Calculations on InAlPAs (Pmm2) (at 1.5 GPa) with PBE+D3(BJ) yield a volume of 23.5 Å³ per atom.